Calculated properties

tetragonal Pt₂Ti₂Ca (space group I4/mmm), at the lattice parameters of CaZr₂Pt₂ by LDA (VWN) → electronic DOS in a window of about ±0.2 eV centered on the Fermi energy 0.724 states/eV per atom
Mg2Sc2Au2AgZn (space group P-4m2) by r2SCAN+SOC → electronic DOS in a window of about ±0.2 eV centered on the Fermi energy 0.509 states/eV per atom
tetragonal IrLuSi₃ (space group I4mm) by r²SCAN → electronic DOS in a window of about ±0.2 eV centered on the Fermi energy 0.237 states/eV per atom
orthorhombic ZnAu₂Sr₂Si₅ (space group Amm2), ε_[100] = +0.5%, uniaxial by HSE → electronic DOS in a window of about ±0.2 eV centered on the Fermi energy 0.319 states/eV per atom
antiperovskite Mn3ZnN (space group Pm-3m) by GGA-PBEsol → electronic DOS in a window of about ±0.2 eV centered on the Fermi energy 0.779 states/eV per atom, spin polarization around the Fermi energy -16.04 %, max. atomic spin moment ms 1.191 μB; vs experimental value: ordered moment 1 μB (cubic, for Mn, 4.2 K, Mn II site)
VRuIrPt (space group Pmmm) by vdW-DF2 → electronic DOS in a window of about ±0.2 eV centered on the Fermi energy 0.689 states/eV per atom, Fermi-surface average of vF 4.206 10⁵ m/s
SrPtZn2Si (space group I4mm) by r2SCAN+rVV10 → electronic DOS in a window of about ±0.2 eV centered on the Fermi energy 0.314 states/eV per atom
1T-VSe2 (space group P-3m1), +0.8% biaxial strain in the (0001) plane by GGA-PBEsol → electronic DOS in a window of about ±0.2 eV centered on the Fermi energy 0.589 states/eV per atom, Fermi-surface average of vF 2.717 10⁵ m/s, spin polarization around the Fermi energy 7.10 %, max. atomic spin moment ms 0.710 μB
tetragonal NiRh₂MgC (space group P4/mmm) by WC → electronic DOS in a window of about ±0.2 eV centered on the Fermi energy 0.286 states/eV per atom
tetragonal AlCuNi₂ (space group P4/mmm) by TM → electronic DOS in a window of about ±0.2 eV centered on the Fermi energy 0.266 states/eV per atom, Fermi-surface average of vF 4.443 10⁵ m/s
PdPtF6 (space group R-3), -0.5% uniaxial strain along [0001] by HSE (remark: doubtful: it relaxed to a cell whose proportions differ from the given one's by over 8%) → electronic DOS in a window of about ±0.2 eV centered on the Fermi energy 0.555 states/eV per atom, energy difference ΔE with respect to the unstrained lattice 0.037 meV/atom, longitudinal stress in uniaxial tension (+) or compression (−) -0.156 GPa
tetragonal CuAgTiHf (space group P4mm) by DFT-LDA → electronic DOS in a window of about ±0.2 eV centered on the Fermi energy 0.558 states/eV per atom, Fermi-surface average of vF 4.301 10⁵ m/s
tetragonal Ga₄InRhY (space group P4/mmm) by HSE03+SOC (remark: doubtful: differences from other cells or methods may come from unequal k-meshes, smearings or other settings) → electronic DOS in a window of about ±0.2 eV centered on the Fermi energy 0.269 states/eV per atom
CrB-type TiB by r²SCAN → electronic DOS in a window of about ±0.2 eV centered on the Fermi energy 0.474 states/eV per atom, Fermi-surface average of vF 4.186 10⁵ m/s, Drude plasma energy ħω_p averaged over directions 4.731 eV, ρ × λ (directional average) 9.890 10⁻¹⁶ Ω m²
TiZn5 (space group Cmmm) by r2SCAN+SOC → electronic DOS in a window of about ±0.2 eV centered on the Fermi energy 0.432 states/eV per atom
tetragonal Ga₂In (space group I4/mmm) by r²SCAN → electronic DOS in a window of about ±0.2 eV centered on the Fermi energy 0.353 states/eV per atom, Fermi-surface average of vF 12.29 10⁵ m/s, Drude plasma energy ħω_p averaged over directions 10.75 eV, bare in-plane plasma frequency ωp,ab 11.33 eV, Drude plasma energy ħω_p along the c axis 9.502 eV, ρ × λ (directional average) 6.792 10⁻¹⁶ Ω m²
trigonal Cu₂PbSrP₂ (space group P3̄m1) by HSE → electronic DOS in a window of about ±0.2 eV centered on the Fermi energy 0.103 states/eV per atom, VRH shear modulus G 43.69 GPa, modulus of elasticity (Hill average) 109.1 GPa, C11 149.4 GPa, C12 45.09 GPa, C13 42.44 GPa
orthorhombic AuAg₅ (space group Pmmm) by r2SCAN+SOC → electronic DOS in a window of about ±0.2 eV centered on the Fermi energy 0.247 states/eV per atom
tetragonal Ta₇Zr (space group P4/mmm) by HISS → electronic DOS in a window of about ±0.2 eV centered on the Fermi energy 1.133 states/eV per atom
trigonal Zn₂LaBaSi₂ (space group P3̄m1) by sX-LDA → electronic DOS in a window of about ±0.2 eV centered on the Fermi energy 0.559 states/eV per atom
monoclinic GaNb₅ (space group P2/m) by GGA-PBEsol (remark: doubtful: it relaxed to a cell whose proportions differ from the given one's by over 8%) → electronic DOS in a window of about ±0.2 eV centered on the Fermi energy 0.853 states/eV per atom, VRH shear modulus G 56.20 GPa, modulus of elasticity (Hill average) 152.5 GPa, νH 0.357, isotropic aggregate VP 5.391 km/s, isotropic aggregate VS 2.544 km/s
cubic AlCu₂Si (space group Fm3̄m) by TM (remark: doubtful) → electronic DOS in a window of about ±0.2 eV centered on the Fermi energy 0.483 states/eV per atom, Fermi-surface average of vF 8.795 10⁵ m/s
orthorhombic PdIrGeSi (space group Pmn2₁) by optB86b-vdW → electronic DOS in a window of about ±0.2 eV centered on the Fermi energy 0.213 states/eV per atom
D022 Ga₃Nb, +1.6% strain along [001], no Poisson relaxation by DFT-LDA → electronic DOS in a window of about ±0.2 eV centered on the Fermi energy 0.176 states/eV per atom, Fermi-surface average of vF 3.404 10⁵ m/s